DFT-HSE06 run on ferroelectric orthorhombic HfO2, vacant O site paired with a substitutional Al impurity at the Hf site, charge 0, spin 1/2, on the O site with 4 Hf at a mean 2.18 Å, about C1 symmetry, nucleus: O with 4 Hf at 2.12 to 2.32 Å, 4.12 Å from the atom with the most spin (remark: the electron may be partly the host's own) finished: ¹⁷O A-tensor eigenvalue of smallest magnitude = -5.14 MHz, intermediate-magnitude principal value of the ¹⁷O hyperfine tensor = -5.31 MHz, ¹⁷O principal hyperfine coupling constant (largest in magnitude) = -14.4 MHz, core spin-polarisation contribution to A_iso(¹⁷O) = 1.67 MHz
B3LYP-D4/C-PCM with no outer waters run on aqueous [Ni(NH3)3(H2O)3]³⁺, octahedral, doublet finished: highest ν_harm = 3806 1/cm
r²SCAN+rVV10//rev-vdW-DF2 run on reaction 5 MoOCl4(g) + 26 SiH3Cl(g) → Mo5Si3(s) + 5 SiCl4(g) + 13 SiCl2(g) + 5 SiO(g) + 39 H2(g) (remark: this method missed its lab check, putting depositions too far uphill) finished: reaction energy (electronic) = 13.41 eV, reaction Gibbs energy at 200 °C with all gaseous species at partial pressures of 1 bar = -6.13 eV, reaction Gibbs energy at 300 °C with all gaseous species at partial pressures of 1 bar = -9.76 eV, reaction Gibbs energy at 400 °C with all gaseous species at partial pressures of 1 bar = -13.42 eV
DFT-r2SCAN run on (Ca, Nb)-codoped w-GaN with Ca on 25% and Nb on 12.5% of cation sites, 0 GPa, one Ga30Ca12Nb6N48 quasirandom supercell, lowest of the unconstrained ferroelectric switching paths found, 48 formula units (remark: not checked against measurements) finished: barrier height for polarization switching = 49.6 meV per formula unit
r²SCAN on r²SCAN+rVV10 geometries run on Si0.5Ge0.5(100), with OH on each dimer's Si and H on its Ge, on alternate sides of the row, Mo atom (in F6Mo; bonded to 6 F, and to Ge of the surface) of reacted MoF6 (split into F5Mo (on Ge) and F (on Si)), coverage 0.82 per nm² (remark: one random arrangement of the alloy; other products may be lower; less sure, as electrons probably drifted into a level that the hole pulls down) finished: net Bader charge of the core-ionized molybdenum atom, core-hole charge included = 2.24 e, core-hole-induced increase in the adsorbate's Bader electron count (overestimates CT) = 0.99
HSE06 ΔSCF on r²SCAN+rVV10 geometries run on clean Cu2O(111) slab, surface Cu atom (bonded to H and O, and to Si of the adsorbate; 0.6 Å below the adsorbate-free surface's top heavy atom; one of 2 alike) beside reacted Si2H6 (split into SiH3 (on Cu and O) and SiH3 (on Cu)), adsorbed at a surface density of 0.81 × 10¹⁴ per cm² (remark: its lab check passed, but had no case like this; another termination may be more stable; the surface is metastable, as it has a lower form; includes a rearrangement of the slab; other products may be lower; less sure for a transition metal in a compound) finished: Cu 2p3/2 CLS relative to the substrate component = 0.90 eV
PBEsol ΔSCF on r²SCAN+rVV10 geometries run on adsorbate-free (111) surface of CoSi2 with Si/Co/Si as its top three atomic layers, Sn atom (bonded to 2 Cl, and to Si of the surface) of intact adsorbed SnCl4, adsorbed at a surface density of 0.91 × 10¹⁴ per cm² (remark: its lab check passed, but had no case like this; partly dissociated, with a bond stretched by over 18%; its calibration, in a metal, may not carry over; at best metastable, as a reacted form is lower) finished: E_B(Sn 3d5/2) (E_F = 0, calibrated to one experimental line) = 486.05 eV
DFT-r2SCAN run on CuAu-I ordered In0.5Ga0.5As (P-4m2), H interstitial defect paired with a vacant Ga site, In and Ga in alternate (001) planes (the real alloy is mostly random), charge -2, Cs symmetry, local vibrational mode: the 3rd highest of 3, a bend or wag of H across its bond to As (remark: less sure, as it changed much with one k-point) finished: Δω_harm (H→D at the defect) = -140.1 1/cm, harmonic frequency ratio r = ω(H)/ω(D) for deuterium substitution of the defect's hydrogen = 1.389
DFT-r2SCAN run on amorphous In-Zn oxide (In:Zn = 1:3), Zn atom (bonded to 4 O; 2.90 Å from the defect) at interstitial H (charge -1; as a hydroxyl; nearest metals Zn at 2.4 Å, Zn at 2.9 Å, In at 2.9 Å, Zn at 2.9 Å and In at 3.0 Å) (remark: not checked against measurements; a learned potential made the glass; it may ionize in a larger cell; metals trap two of the electrons, and in HSE06 such forms are almost never as stable as charge +1; includes a lasting rearrangement of the glass; without the cell's charged background, about 0.2 eV higher per unit of positive charge; with the core hole its sign may differ) finished: initial-state chemical shift of the Zn 1s binding energy from its mean in the defect-free film = 0.16 eV, initial-state Zn 1s core-level shift (CLS) from the same atom's binding energy in the pristine structure = 0.24 eV
HSE06-D3(BJ)//r²SCAN+rVV10 with a ωB97M-V cluster correction run on α-cristobalite SiO2(101) with a single-silanol density of 4.9 nm⁻², reaction O-H* + AlH3(NMe3) → O-AlH2(NMe3)* + H2 (first ligand exchange), cell area 1.63 nm² (remark: r2SCAN+rVV10 missed its lab check on barriers) finished: largest minimum-to-saddle energy rise = 0.43 eV, transition-state energy relative to the separated reactants = -0.36 eV, reverse activation barrier, highest minimum-to-saddle-point rise = 1.76 eV
LC-ωPBE-D3(BJ)/SMD//B3LYP-D4 run on aqueous cleavage of the Si-C bond of Si(OH)2-CH2 in the ring Si(OH)2CH2(SiH2CH2) (a cluster model of SiC or SiCO) by water, 3 additional explicit water molecules, pure water, direct pathway without an adduct (remark: this method missed its lab check; the change with temperature is unreliable) finished: log10 k (Eyring, per bond, k in s⁻¹, 80 °C, pure water) = -8.3, log10 k (Eyring, per bond, k in s⁻¹, 160 °C, pure water) = -6.1
rev-vdW-DF2 run on SiH3SiH2SiH2 on Ni/Si-terminated NiSi(111) with preadsorbed acac (1.9 nm⁻²), 1.54 nm² cell, acac: acetylacetonate finished: shortest silicon-silicon bond from adsorbate to surface = 2.30 Å, shortest Si–Ni bond length between adsorbate and surface = 2.57 Å, shortest H–Ni bond length between adsorbate and surface = 1.68 Å, longest intra-adsorbate Si-H bond length = 1.61 Å, Si-Si bond length of the adsorbed species = 2.35 Å
DFT-PBEsol run on P42/nmc tetragonal ZrO2 containing 12.5% cerium on the metal sites, epitaxial constraint: polar phase (111), biaxial strain -2%, orientation of lowest energy for this phase, 1 SQS, Zr28Ce4O64 (remark: the same calculation in r2SCAN+rVV10 missed its lab check) finished: ΔE vs. polar Pca21 film = -12.3 meV per formula unit
r²SCAN ΔSCF run on amorphous InGaZnO4, O atom (of a hydroxyl; neighbours Ga at 1.88 Å (which has 4 O), In at 2.23 Å (6 O); H at 0.992 Å; 0.99 Å from the defect) at interstitial H (charge +1; as a hydroxyl; nearest metals Ga at 2.5 Å, Ga at 2.5 Å, In at 2.8 Å, In at 2.8 Å and Ga at 3.2 Å) (remark: a learned potential made the glass; includes a lasting rearrangement of the glass; without the cell's charged background, about 0.2 eV higher per unit of positive charge) finished: O 1s XPS binding energy shift vs. the mean over O atoms in the defect-free film = 0.71 eV
DFT-r2SCAN run on amorphous In-Zn oxide (In:Zn = 1:1), O atom (bonded to 1 In and 3 Zn; 2.64 Å from the defect) at an O vacancy (charge 0; the missing O was bonded to 2 In and 2 Zn; nearest metals In at 1.4 Å, Zn at 1.7 Å, In at 2.6 Å, Zn at 2.7 Å and Zn at 3.0 Å) (remark: such values missed their lab check; a learned potential made the glass; it may ionize in a larger cell) finished: C_Q (e²qQ/h) of ¹⁷O = -1.96 MHz, quadrupolar asymmetry = 0.28
rev-vdW-DF2 run on bare α-Al2O3(0001), ordered monolayer of the thiol C7H8S (R-SH → RS* + H*, R = benzyl, H* on a surface anion), 3.41 molecules per nm², 2 per cell (remark: not checked against measurements) finished: energy change per molecule on reaction of the gas with the uncoated surface (negative if energy is released) = -2.00 eV, grafting energy per unit area from the vapour onto the ungrafted surface (negative = favourable) = -6.8 eV/nm²
DFT (LDA) run on Hf0.5Zr0.5O2 in the polar orthorhombic (Pca2₁) phase with anion-site N (3.12%) and compensating vacancies on 1.56% of the O sites, one Hf16Zr16O61N2 quasi-random supercell as a single-domain (111) film, equibiaxial strain of 0%, Voigt axes set with 1 on the long axis and 3 on the polarization vector counted from the fluorite structure (remark: not checked against measurements) finished: clamped-film piezoelectric coefficient d33,f along the film normal = -1.26 pm/V
DFT-HSE06 run on OZn, substitutional Ru impurity at the Zn site, charge 0, spin 2, about Cs symmetry, nucleus: O with 4 Zn at 1.96 to 1.98 Å, 5.0 Å from the atom with the most spin, mean of 4 alike finished: ¹⁷O A_iso = -0.78 MHz, anisotropic part b of the ¹⁷O hyperfine interaction (A∥ = a_iso + 2b) = -0.16 MHz, spin-up minus spin-down electron count in the atom's Voronoi cell = 0.002 electrons, local p-channel spin population (PAW-sphere projection) = 0.002 electrons
r²SCAN+rVV10 run on a-Si:H with 10 at.% H (H12Si108 model), reaction Si-Si + CH3OH → Si-OCH3 + H-Si of one molecule with one Si-Si bond, one typical bond, r = 2.38 Å, CN = 4 for the attacked Si and 4 for the leaving Si, all neighbors Si, leaving-atom angles to the bond 96°/110°/131° (remark: a learned potential made the glass; the highest of 2 saddles) finished: computed E_g (Γ point, TS) = 1.06 eV
HSE06 on r²SCAN geometries run on amorphous oxide with a metal composition of In:Ga:Zn = 2:1:3, Zn atom (bonded to 5 O; to 4 O without the defect; 2.19 Å from the defect) at an O vacancy (charge +2; the missing O was bonded to 2 Ga and 1 Zn; nearest metals Ga at 1.4 Å, Zn at 2.2 Å, Ga at 2.5 Å, Zn at 2.7 Å and Zn at 2.8 Å) (remark: such values missed their lab check; a learned potential made the glass; includes a lasting rearrangement of the glass) finished: QCC C_Q for Zn-67 = 10.9 MHz
DFT-r2SCAN run on amorphous In-Ga-Zn oxide (In:Ga:Zn = 5:1:3), O atom (bonded to 3 In and 1 Zn; 2.96 Å from the defect) (the higher in coupling of 2 such) at an O vacancy with one H 3.8 Å away (charge -1; as H on metal; the missing O was bonded to 1 Ga and 2 Zn; the metals nearest to the vacant site are In at 1.6 Å, In at 1.8 Å, Zn at 1.9 Å, Zn at 3.5 Å and In at 3.6 Å) (remark: such values missed their lab check; a learned potential made the glass; it may ionize in a larger cell; metals trap two of the electrons, and in HSE06 such forms are almost never as stable as charge +1) finished: C_Q (e²qQ/h) of ¹⁷O = 2.65 MHz, quadrupolar asymmetry = 0.83
RPBE on rescaled r²SCAN geometries run on Al3Os2 (I4/mmm), self-supporting film (orientation (110), thickness 1.1 nm), number of atomic layers N = 5 (remark: not checked against measurements) finished: E − E_bulk per atom at 0 K = 0.313 eV atom⁻¹, excess energy per unit nominal surface area at 0 K = 1.97 J m-2
ωB97M-V/SMD//B3LYP-D4 run on W-O bond breaking by acid hydrolysis (H3O⁺, aqueous) in the WO2(OH)-OWO2OH cluster model of WO3, no additional explicit H2O molecules, 1 mol/L etchant, hydrolytic route (remark: this method missed its lab check; includes the metal's uptake of water; the metal may hold too few waters; with so few waters the separated reactants lie too high, so the etchant seems too reactive; forms with a further bridge, which can be much lower, were left out) finished: complexation free energy at 25 °C (reactant complex minus separated reactants) = -9.1 kJ mol⁻¹, Gibbs free energy of the product complex relative to the separated reactants at 25 °C = 23.7 kJ mol⁻¹
LC-ωPBE-D3(BJ)/SMD//B3LYP-D4 run on the aqueous cleavage of the Ti-O bond of Ti(OH)3-OSi(OH)3 (a cluster model of a silicate of Ti) by HF with H3O⁺, 3 further explicit waters, etchant at 1 mol/L, its parts already together, a path on which the metal first binds the new group (remark: this method missed its lab check; the change with temperature is unreliable; the metal has fewer neighbors than in many solids, so may react far more easily than its film; the metal may hold too few waters; ωB97M-V's barriers on metals are below measured ones; forms with a further bridge, which can be much lower, were left out) finished: log10 of the Eyring rate constant per bond (s⁻¹) at 80 °C and 1 M preassociated etchant = 8.3
binary-encounter-Bethe (BEB) theory on Hartree-Fock orbitals with an ωB97M-V threshold run on gaseous BH(NH3), name: amminehydridoboron (remark: this method missed its lab check; a ground state's spin is unsure) finished: peak total electron-impact ionisation cross-section = 6.77 Å²
HISS run on interstitial H near the interface of Al2O3 on As-terminated GaAs(001), 7.3 Å into the GaAs from interface 2, the lower As-terminated (001) face of GaAs against Al2O3, bonded to 1 As + 1 Ga at charge +1, bonded to 1 Ga at charge -1 (remark: one site in one model; its depth differs with its charge; the same calculation in HSE06 missed its lab check) finished: effective correlation energy U (negative for negative-U behavior), charge state 0 = -0.52 eV
DFT-r2SCAN run on amorphous In-Ga-Zn oxide (In:Ga:Zn = 1:2:1), Ga atom (bonded to 5 O; 3.70 Å from the defect) at interstitial H (charge -1; as a hydroxyl; nearest metals Zn at 2.2 Å, Ga at 2.2 Å, In at 2.7 Å, Zn at 2.8 Å and Ga at 3.1 Å) (remark: such values missed their lab check; a learned potential made the glass; metals trap two of the electrons, and in HSE06 such forms are almost never as stable as charge +1) finished: ⁷¹Ga quadrupole coupling constant (C_Q) = 19.2 MHz, quadrupolar asymmetry = 0.37
r²SCAN+rVV10 run on P42/nmc tetragonal Hf0.75Zr0.25O2, Ca on 6.25% of cation sites, compensating O vacancies on 3.12% of O sites, fully relaxed Hf23Zr7Ca2O62 supercell, one special quasi-random structure (remark: the tetragonal cell is distorted, and is tetragonal only on average) finished: ρ = 9.050 g/cc, effective frequency of the polar phonons = 245 1/cm
RPBE//rev-vdW-DF2 run on cyclo[CH(SiH2)CHCHCHCH]* → cyclo[CH(SiH)CHCHCHCH]* + H* on the Si/Ti-terminated C54-TiSi2(131) surface (axes a < b < c) (remark: not checked against measurements; an adsorbate has partly split) finished: ΔE_rxn (species adsorbed separately) = -0.45 eV
LAK on r²SCAN geometries run on amorphous gallium-zinc oxide (2:1 Ga:Zn), O atom (bonded to 2 Ga and 2 Zn; 2.54 Å from the defect) at an O vacancy holding one H (charge -1; as H on metal; the missing O was bonded to 2 Ga and 1 Zn; nearest metals Ga at 1.4 Å, Zn at 1.8 Å, Ga at 2.2 Å, Ga at 3.1 Å and Ga at 3.2 Å) (remark: such values missed their lab check; a learned potential made the glass; metals trap two of the electrons) finished: C_Q (e²qQ/h) of ¹⁷O = -3.08 MHz
rev-vdW-DF2 run on CH3N(CH)CH2CN(CH)CH3(a) → CH3N(C)CH2CN(CH)CH3(a) + H(a) on the Co(0001) facet (remark: not checked against measurements) finished: ΔE_rxn (species adsorbed separately) = -0.55 eV
PBEsol ΔSCF on HSE06 geometries run on a-Al2O3-coated a-In3GaZn2O8, Al atom (bonded to 4 O at 1.73 to 1.85 Å; 2.1 Å from the defect's centre; 5.1 Å into the amorphous Al2O3 from the interface) at an O vacancy (charge +2; 5.2 Å into the amorphous Al2O3 from the interface) in a stack (remark: atoms' shifts narrowly missed their lab check; one small model of the interface; includes a wider rearrangement of the stack; the frozen core made Al's shifts 12% off in test molecules; not converged with the cell's size) finished: Al 2p core-level shift relative to the same atom in the defect-free structure = 0.78 eV, Al 2p initial-state shift referenced to the same atom without the defect = 0.73 eV